Calculated properties

- Cs2NiO2 (I4/mmm): r²SCAN+U+rVV10 in-plane (ab) hole effective mass 24 m_e, effective hole mass along the crystallographic c axis 15 m_e
- orthorhombic Ca3(BO3)2 (#58): DFT (r2SCAN) hole effective mass along the a axis 3.8 m_e, effective hole mass along the crystallographic c axis 4.3 m_e, hole effective mass along [010] 10 m_e
- monoclinic Sr2CrRuO6 (#12): r²SCAN+U hole effective mass at 3 degrees from the crystallographic c direction 2.6 m_e, hole effective mass along [010] 2.8 m_e, effective mass of holes at 3° to the bc-plane normal 3.9 m_e
- orthorhombic Cs2RbMnO4 (#44): r²SCAN+U hole effective mass along the a axis 5.1 m_e, effective hole mass along the crystallographic c axis 16 m_e, hole effective mass along [010] 22 m_e
- β-TaON (P21/c): DFT (r2SCAN) effective mass of holes at 7° to the ab-plane normal 0.81 m_e, hole effective mass m_h* at 7° from [100] 1.8 m_e, hole effective mass along [010] 3.9 m_e
- PbCu2TeO6 (P1): DFT (r2SCAN) effective mass of holes at 17° to the bc-plane normal 1.8 m_e, effective mass of holes at 17° to the ac-plane normal 4.2 m_e, hole effective mass at 17 degrees from the crystallographic c direction 16 m_e
- monoclinic VBr2·2H2O (#12): r²SCAN+U+rVV10 hole effective mass along [010] 26 m_e, hole effective mass m_h* at 4° from [100] 42 m_e
- orthorhombic BaMg2F7 (#65): DFT (r2SCAN) effective hole mass along the crystallographic c axis 4.9 m_e, hole effective mass along the a axis 5.6 m_e, hole effective mass along [010] 13 m_e
- tetragonal Ba2InMoO6 (#139): r²SCAN+U in-plane (ab) hole effective mass 5.6 m_e, effective hole mass along the crystallographic c axis 4.8 m_e
- triclinic C6H6B2O4F2 (#2): r²SCAN+rVV10 hole effective mass m_h* at 3° from [100] 1.7 m_e, effective hole mass along a direction 5 degrees from the crystallographic b axis 8.7 m_e
- orthorhombic MgMnO2 (#59): r²SCAN+U hole effective mass along the a axis 2.1 m_e, hole effective mass along [010] 2.4 m_e, effective hole mass along the crystallographic c axis 3.1 m_e
- orthorhombic Ga2GeO4 (#40): DFT (r2SCAN) hole effective mass along [010] 2.2 m_e, effective hole mass along the crystallographic c axis 2.5 m_e, hole effective mass along the a axis 7.3 m_e